DFT results

r2SCAN gives B$_2$EuO$_6$Zr [R$\bar{3}$c] (remark: the magnetic order is undecided) a site magnetic moment (max.) of 6.76 μB, a magnetization of 0.67 T and a magnetic energy difference ΔE = E$_{other}$ − E$_{FM}$ (lowest-energy other order) of 0.0 meV per magnetic atom. r2SCAN+U predicts that VTcCl$_6$ (vanadium technetium chloride) [R$\bar{3}$] has a site magnetic moment (max.) of 2.36 μB, a magnetization of 0.00 T and a magnetic energy difference ΔE = E$_{other}$ − E$_{FM}$ (lowest-energy other order) of -47.9 meV per magnetic atom. PBE gives the V-Pt compound VPt [Pm$\bar{3}$m] a site magnetic moment (max.) of 1.73 μB, a magnetization of 0.85 T, an abs(P(E$_F$)) of 58 % and a magnetic energy difference ΔE = E$_{other}$ − E$_{FM}$ (lowest-energy other order) of 24.9 meV per magnetic atom. r2SCAN+rVV10 gives In$_2$CrBr$_4$ (indium chromium bromide) [Cmce] a site magnetic moment (max.) of 3.56 μB, a magnetization of 0.21 T and a magnetic energy difference ΔE = E$_{other}$ − E$_{FM}$ (lowest-energy other order) of 1 meV per magnetic atom. r2SCAN gives GeO$_6$PdTe [P$\bar{3}$1c] a site magnetic moment (max.) of 1.36 μB, a magnetization of 0.00 T and a magnetic energy difference ΔE = E$_{other}$ − E$_{FM}$ (lowest-energy other order) of -42 meV per magnetic atom. r2SCAN predicts that Mn3Bi2Sb [P63/mmc] has a site magnetic moment (max.) of 4.09 μB, a magnetization of 0.97 T, an abs(P(E$_F$)) of 18 % and a magnetic energy difference ΔE = E$_{other}$ − E$_{FM}$ (lowest-energy other order) of 24 meV per magnetic atom. HSE06+D3 gives TlNiCl3 [Pm-3m] a site magnetic moment (max.) of 1.65 μB, a magnetization of 0.00 T and a magnetic energy difference ΔE = E$_{other}$ − E$_{FM}$ (lowest-energy other order) of -145 meV per magnetic atom. r2SCAN+rVV10 predicts that K$_4$HfMn$_2$As$_4$ (potassium hafnium manganese arsenide) [I$\bar{4}$2m] has a site magnetic moment (max.) of 4.23 μB, a magnetization of 0.00 T and a magnetic energy difference ΔE = E$_{other}$ − E$_{FM}$ (lowest-energy other order) of -61 meV per magnetic atom. r2SCAN gives Ni$_2$CoF$_6$ (nickel cobalt fluoride) [P4$_2$/mnm] a site magnetic moment (max.) of 2.59 μB, a magnetization of 0.00 T and a magnetic energy difference ΔE = E$_{other}$ − E$_{FM}$ (lowest-energy other order) of -26 meV per magnetic atom. r2SCAN+U+rVV10 gives F$_3$OW [C2] a site magnetic moment (max.) of 0.39 μB, a magnetization of 0.18 T and a magnetic energy difference ΔE = E$_{other}$ − E$_{FM}$ (lowest-energy other order) of 3 meV per magnetic atom. r2SCAN+U+rVV10 predicts that RbTiCl$_4$ (rubidium titanium chloride) [Cmcm] has a site magnetic moment (max.) of 0.82 μB, a magnetization of 0.00 T and a magnetic energy difference ΔE = E$_{other}$ − E$_{FM}$ (lowest-energy other order) of -15 meV per magnetic atom. r2SCAN+U+rVV10 gives KMnBr$_3$ (potassium manganese bromide) [I4/mcm] a site magnetic moment (max.) of 4.52 μB, a magnetization of 0.00 T and a magnetic energy difference ΔE = E$_{other}$ − E$_{FM}$ (lowest-energy other order) of -32 meV per magnetic atom. r2SCAN predicts that BaRhSbF [P4/nmm] (remark: the magnetic order is undecided) has a site magnetic moment (max.) of 0.28 μB, a magnetization of 0.04 T, an abs(P(E$_F$)) of 5 % and a magnetic energy difference ΔE = E$_{other}$ − E$_{FM}$ (lowest-energy other order) of 0.0 meV per magnetic atom. r2SCAN predicts that CoCuLuO$_5$Sr [P4mm] has a site magnetic moment (max.) of 2.57 μB, a magnetization of 0.00 T and a magnetic energy difference ΔE = E$_{other}$ − E$_{FM}$ (lowest-energy other order) of -193 meV per magnetic atom. r2SCAN gives the Gd-Bi compound GdBi$_2$ [P4/nmm] a site magnetic moment (max.) of 7.15 μB, a magnetization of 0.00 T, an abs(P(E$_F$)) of 0.0 % and a magnetic energy difference ΔE = E$_{other}$ − E$_{FM}$ (lowest-energy other order) of -31.1 meV per magnetic atom. r2SCAN predicts that Ca$_2$CrOsO$_6$ (calcium chromium osmium oxide) [R3] has a site magnetic moment (max.) of 2.38 μB, a magnetization of 0.00 T and a magnetic energy difference ΔE = E$_{other}$ − E$_{FM}$ (lowest-energy other order) of -61 meV per magnetic atom.